First-principles data

Q: What does r2SCAN+rVV10 give for yttrium- and chlorine-doped tetragonal Hf0.5Zr0.5O2 (space group P42/nmc) with Y on 6.25% of the cation sites and Cl on 3.12% of the anion sites (stress-free, Hf15Zr15Y2O62Cl2 SQS supercell, one configuration) (remark: the tetragonal cell is distorted, and is tetragonal only on average)?
A: The density (ρ) is 7.925 g/cc and the effective polar optical phonon frequency is 193 1/cm.

Task: estimate the DD-PBE0 on HSE06 geometries result for the Mg_Al–Ga_Al pair in wurtzite aluminum nitride (charge 0, spin 1/2, about Cs symmetry, nucleus: Al with 4 N at 1.88 to 1.89 Å, 2.89 Å from the atom with the most spin) (remark: the isotropic part lacks core polarization).
Answer: isotropic ²⁷Al HFCC 4.32 MHz and ²⁷Al dipolar hyperfine coupling b (A∥ = a_iso + 2b) 0.42 MHz

Task: estimate the r2SCAN+rVV10 result for a rearranged form of bare monoclinic ZrO2(001), after replacing 0.9 O per nm² by S (1.07 nm² surface cell).
Answer: number of broken back bonds per cell 0

Q: What does PBE0-D3(BJ)/SMD//B3LYP-D4 give for the aqueous cleavage of the Zr-O bond of Zr(OH)2F-OZr(OH)3 (a cluster model of ZrO2) by OH⁻ (3 further explicit waters, etchant at 1 mol/L, hydrolysis) (remark: this method missed its lab check; the metal has fewer neighbors than in many solids, so may react far more easily than its film; the metal may hold too few waters; ωB97M-V's barriers on metals are below measured ones; forms with a further bridge, which can be much lower, were left out)?
A: The ΔG‡(25 °C, largest rise from reactants or any earlier minimum) is 45.3 kJ mol⁻¹.

Q: What does PBEsol on r2SCAN geometries give for Ti migration by the vacancy mechanism in OsAl in Pm-3m (on Al's site, paired with a vacancy of Al, rich limits set by the pure elements or spontaneous vacancies, ignoring other compounds) (remark: the same calculation in r2SCAN missed its lab check; diffusion in real samples may be far faster)?
A: The Q with thermal equilibrium vacancies (Os-rich limit) is 6.70 eV and the Q with thermal equilibrium vacancies (Al-rich limit) is 7.41 eV.

Task: estimate the PBEsol on HSE06 geometries result for a Cu_La center in hexagonal lanthanum oxide in P-3m1 (charge -1, spin 1/2, about Cs symmetry, nucleus: La with 7 O at 2.34 to 2.94 Å, 5.01 Å from the atom with the most spin).
Answer: atomic spin population (Voronoi partitioning) 0.006 electrons

Task: estimate the ωB97M-V/C-PCM//B3LYP-D4 result for splitting of Si(CH3)2(OH)–OSiH3 (a cluster mimicking low-k organosilica) at the Si–O bond by H2PO4⁻ under aqueous conditions (3 additional explicit water molecules, 1 M etchant, associative mechanism) (remark: this method missed its lab check; the change with temperature is unreliable).
Answer: log10(k_Eyring/s⁻¹) per bond at 80 °C with 1 mol/L etchant -4.7 and log10(k_Eyring/s⁻¹) per bond at 160 °C with 1 mol/L etchant -3.3

Task: estimate the optB86b-vdW on r2SCAN geometries result for Ir interstitial migration in hafnium in P63/mmc (remark: not checked against measurements; a lower path may be missing; activation energies built on it missed their lab check).
Answer: migration barrier in all three dimensions 0.22 eV